Simulation summary

Q: What does PBEsol give for a neutral Sr self-interstitial (Srᵢ) in tetragonal In₈Sr in I4/mmm, tetragonal (27 atoms per supercell) (remark: doubtful: the cells may differ in a second way, such as a distortion that only some of them made, so their differences needn't come from the stated change)?
A: The largest shift of a host atom is 2.629 Å.

Q: What does HSE06 give for the (010) surface of TiAl5 in C2/m (4.3 Å film)?
A: The work function is 4.2 eV.

Task: estimate the r²SCAN result for a neutral La vacancy (VLa) (14-fold site) in orthorhombic AgLa₃N in Cmcm, orthorhombic (30 atoms per supercell).
Answer: density of states within about 0.4 eV of the Fermi level 0.852 states/eV per atom

Task: estimate the TASK result for a two-dimensional crystal of trigonal FGaS in P3m1, trigonal (1-layer) (remark: doubtful).
Answer: ionization potential 7.5 eV

Q: What does PET-MAD-S 1.6+D3(BJ) (machine-learned potential) give for monoclinic I₆InLu in C2, monoclinic?
A: The bulk modulus is 12 GPa.

Q: What does HSE06 give for monoclinic ordered Sc₀.₂In₀.₄Al₀.₄N in Cm, monoclinic?
A: The volume is 13 Å³ per atom.

Task: estimate the LDA result for a sheet of YSiTe3.
Answer: electron affinity 4.9 eV

Task: estimate the AM05 result for Zn replacing Sn (ZnSn) in tetragonal BiPd₉Sn₂ in P4/mmm, tetragonal (1 out of 4) (remark: doubtful: the average over energy may be far from the value at the Fermi level itself, and can even change the other way).
Answer: density of states within about 0.4 eV of the Fermi level 0.473 states/eV per atom

Task: estimate the HSE06 result for the tetragonal Al₄Ir₅W (110) surface in P4/mmm, tetragonal (4.1-Å-thick slab) (remark: doubtful: it includes the strain energy of another functional's geometry).
Answer: surface energy 2.7 J/m²

Q: What does r2SCAN+SOC give for N substituting for Se in rock-salt ScSe in Fm-3m (1 in 16)?
A: The density of states within about 0.4 eV of the Fermi level is 0.593 states/eV per atom.

Q: What does PBEsol give for Zn replacing In (ZnIn) in rhombohedral ordered PdIn₀.₇₅Al₀.₂₅ in R3, rhombohedral (1 out of 12) (remark: doubtful)?
A: The substitution energy is 0.3 eV.

Task: estimate the LDA result for the (101) surface of LaAu2Ag2 in I4/mmm (11.5 Å film).
Answer: density of states within about 0.2 eV of the Fermi level 0.467 states/eV per atom